{"compound": "tetragonal C4H12Cl2CoN20", "space_group": "P4nc", "system": "at p = 8 GPa", "method": "PBEsol", "remark": "doubtful", "harmonic mean of the directional hole effective masses [m_e]": 0.974}
{"compound": "post-perovskite MgGeO3", "space_group": "Cmcm", "system": "+0.5% (001) biaxial strain", "method": "PBEsol", "remark": "doubtful", "harmonic mean of the directional hole effective masses [m_e]": 1.683}
{"compound": "rhombohedral La2 Mg1 Te4", "space_group": "R-3m", "method": "optPBE-vdW", "harmonic mean of the directional hole effective masses [m_e]": 0.880, "VRH shear modulus G [GPa]": 11.19, "E_VRH [GPa]": 28.92, "elastic modulus C11 [GPa]": 49.85, "elastic modulus C12 [GPa]": 18.09}
{"compound": "C10H10Cl2HgN6O2", "space_group": "P-1", "method": "LDA", "remark": "doubtful", "harmonic mean of the directional hole effective masses [m_e]": 1.792}
{"compound": "C6H22Br4N2Sn", "space_group": "P-1", "system": "at 2 GPa", "method": "LDA", "harmonic mean of the directional hole effective masses [m_e]": 2.167}
{"compound": "triclinic S1 Se1", "space_group": "P1", "method": "rev-vdW-DF2", "remark": "doubtful: it relaxed to a cell whose proportions differ from the given one's by over 8%", "harmonic mean of the directional hole effective masses [m_e]": 0.438}
{"compound": "trigonal Na2 Se2 Sr1", "space_group": "P-3m1", "system": "(11-20)-plane biaxial strain: +2%, cell clamped out of plane", "method": "mTASK", "remark": "doubtful", "harmonic mean of the directional hole effective masses [m_e]": 1.072}
{"compound": "trigonal Ca3 O14 Sc3 Sn2 Ta1", "space_group": "P321", "method": "PBEsol", "harmonic mean of the directional hole effective masses [m_e]": 1.703}
{"compound": "orthorhombic Cl2 F3 I1 Si1", "space_group": "Cmce", "system": "at p = 0.5 GPa", "method": "r2SCAN+D3(BJ)", "harmonic mean of the directional hole effective masses [m_e]": 1.305}
{"compound": "triclinic C14H18Br2At2N2", "space_group": "P-1", "system": "-0.75% uniaxial strain parallel to [100]", "method": "r2SCAN", "harmonic mean of the directional hole effective masses [m_e]": 4.420}
{"compound": "triclinic Br2 Cu1 Fe1 I2", "space_group": "P1", "system": "+2% (010) biaxial strain", "method": "r2SCAN", "remark": "doubtful", "harmonic mean of the directional hole effective masses [m_e]": 1.813}
{"compound": "orthorhombic Ba2 Cd1 Sb2", "space_group": "Cmc21", "method": "r2SCAN", "harmonic mean of the directional hole effective masses [m_e]": 0.278}